- amorphous In-Zn mixed oxide with a molar In-to-Zn ratio of 1:1, Zn atom (bonded to 4 O; 3.00 Å from the defect) at interstitial H (charge -1; as H on metal; nearest metals Zn at 1.8 Å, In at 1.9 Å, Zn at 2.0 Å, Zn at 3.0 Å and In at 3.1 Å): LAK on r2SCAN geometries (remark: such values missed their lab check; a learned potential made the glass; it may ionize in a larger cell; usually not the lowest form at this charge) ⁶⁷Zn quadrupole coupling C_Q (eQV_zz/h) -18.3 MHz
- amorphous In-Zn mixed oxide with a molar In-to-Zn ratio of 1:3, Zn atom (bonded to 3 O; to 4 O without the defect; 2.13 Å from the defect) at an O vacancy holding one H (charge -1; as H on metal; the missing O was bonded to 1 In and 3 Zn; nearest metals In at 1.4 Å, Zn at 1.8 Å, Zn at 2.1 Å, Zn at 2.7 Å and Zn at 3.3 Å): LAK on r2SCAN geometries (remark: such values missed their lab check; a learned potential made the glass; it may ionize in a larger cell; metals trap two of the electrons, and in HSE06 such forms are almost never as stable as charge +1) ⁶⁷Zn quadrupole coupling C_Q (eQV_zz/h) 28.0 MHz
- amorphous Ga-Zn mixed oxide with a molar Ga-to-Zn ratio of 1:5, Zn atom (bonded to 4 O at 1.92 to 2.15 Å), defect-free, melt-quenched sample 1: r2SCAN with semicore states (remark: such values missed their lab check; a learned potential made the glass) ⁶⁷Zn quadrupole coupling C_Q (eQV_zz/h) 21.5 MHz
- non-crystalline In–Ga–Zn oxide with [In]:[Ga]:[Zn] = 1:1:4, Zn atom (bonded to 4 O at 1.90 to 2.10 Å) (the higher in coupling of 2 such), defect-free, melt-quenched sample 2: DFT-r2SCAN (remark: such values missed their lab check; a learned potential made the glass) ⁶⁷Zn quadrupole coupling C_Q (eQV_zz/h) 29.7 MHz, quadrupole asymmetry parameter η 0.30
- low-density a-InGaZnO₄ (ρ = 4.75 g/cm³), Zn atom (bonded to 4 O; 3.26 Å from the defect) at an O vacancy (charge 0; the missing O was bonded to 2 In, 1 Ga and 1 Zn; nearest metals Ga at 2.0 Å, Zn at 2.5 Å, In at 2.6 Å, In at 2.9 Å and Zn at 3.3 Å): HSE06 on r2SCAN geometries (remark: such values missed their lab check; a learned potential made the glass) ⁶⁷Zn quadrupole coupling C_Q (eQV_zz/h) 22.1 MHz
- amorphous In-Ga-Zn oxide (In:Ga:Zn = 2:1:2), Zn atom (bonded to 4 O; 3.89 Å from the defect) at an O vacancy holding one H (charge -1; as H on metal; the missing O was bonded to 3 In and 1 Ga; nearest metals Ga at 1.6 Å, In at 2.2 Å, In at 2.4 Å, In at 2.5 Å and Ga at 3.4 Å): DFT-r2SCAN (remark: such values missed their lab check; a learned potential made the glass; it may ionize in a larger cell; metals trap two of the electrons, and in HSE06 such forms are almost never as stable as charge +1; includes a lasting rearrangement of the glass) ⁶⁷Zn quadrupole coupling C_Q (eQV_zz/h) 26.3 MHz, quadrupole asymmetry parameter η 0.52
- non-crystalline In–Ga–Zn oxide with [In]:[Ga]:[Zn] = 5:1:6, Zn atom (bonded to 4 O at 1.94 to 2.07 Å), defect-free, melt-quenched sample 2: DFT-r2SCAN (remark: such values missed their lab check; a learned potential made the glass) ⁶⁷Zn quadrupole coupling C_Q (eQV_zz/h) 33.9 MHz, quadrupole asymmetry parameter η 0.35
- amorphous In-Ga-Zn oxide (In:Ga:Zn = 1:1:2), Zn atom (bonded to 5 O; 3.51 Å from the defect) at an O vacancy holding two H (charge +2; as one H on metal and a hydroxyl; the missing O was bonded to 2 In and 2 Zn; nearest metals Zn at 1.8 Å, In at 2.1 Å, In at 2.4 Å, Zn at 3.0 Å and Ga at 3.4 Å): DFT-r2SCAN (remark: such values missed their lab check; a learned potential made the glass) ⁶⁷Zn quadrupole coupling C_Q (eQV_zz/h) 13.6 MHz, quadrupole asymmetry parameter η 0.68